With HSE06 hybrid DFT, we obtain for the (110) surface of Sc3RhNi2 intermetallic (P4/mmm) (film thickness 6.6 Å) an electron work function of 3.77 eV.
Calculations on mercury gallium selenide (HgGa2Se2) (C2/m) with GGA-PBEsol yield a directional harmonic mean hole mass ⟨1/m_h*⟩⁻¹ of 0.234 m_0, a Voigt–Reuss–Hill shear modulus of 11.00 GPa, an aggregate Young's modulus Y (VRH) of 28.09 GPa, a polycrystalline Poisson's ratio ν (Hill average) of 0.277 and an isotropic aggregate V_P of 2.382 km/s.
Calculations on a neutral F interstitial in magnesium cadmium zinc sulfide (MgCd2Zn3S6) (Cm) (supercell of 36 atoms) with r2SCAN+rVV10 yield a computed largest gap near E_F of 2.317 eV and a computed E_LUMO − E_HOMO of 0.000 eV.
With HSE06 hybrid DFT, we obtain for the (10-10) surface of palladium tin antimonide (Pd6SnSb2) (P-62m) (film thickness 12.9 Å) a density of electronic states g(E) within roughly 0.2 eV on either side of the Fermi level of 0.300 states/eV per atom.